(0 1 0)-oriented AgBSe₂ surface (C2/c), outermost layer 2 Se, subsurface Ag by r2SCAN+rVV10 => calculated electronic band gap of the surface 1.37 eV
ThSrBr₆ (Pmma), strontium-site lanthanum by r2SCAN+rVV10 with HSE06 band edges (remark: further charges may be stable; Its formation energy is below zero at every Fermi level, so either the crystal takes up this defect in bulk, or a competing phase that would limit it isn't listed) => emission FWHM at 300 K for hole capture in charge state 0 0.41 eV
(1 0 0)-oriented AgPd₄Ca surface (F4̄3m), outermost layer half a plane of Ag, subsurface 2 Pd by r²SCAN => surface formation energy 1.3 J/m^2
MgNaAs (P4/nmm), neutral vacant arsenic site, As-rich by r²SCAN => E_f (unrelaxed) 4.13 eV
chalcopyrite CdSiSb₂, vacant cadmium site by r2SCAN+rVV10 with HSE06 band edges => (-1/0) charge transition level above the VBM 0.01 eV, (-1/0) charge transition level below the CBM 0.93 eV, (-2/-1) charge transition level above the VBM 0.05 eV, (-2/-1) charge transition level below the CBM 0.89 eV
Al₉Sr₅ (R3̄m), neutral vacant strontium site, site 3a at 0 0 0, Sr-rich by r²SCAN => E_f (unrelaxed) 2.13 eV
K2TeOF4 (Cmcm), (001) surface, ending in 2 F over K2TeO, from the bulk band edges by HSE06 => ionization energy 8.0 eV
double perovskite NbDySr₂O₆, strontium-site lanthanum, in the growth that favours it most by r2SCAN with HSE06 band edges (remark: further charges may be stable) => defect formation energy at the valence band maximum (q = +1) -4.07 eV, defect formation energy at the valence band maximum (q = 0) 0.26 eV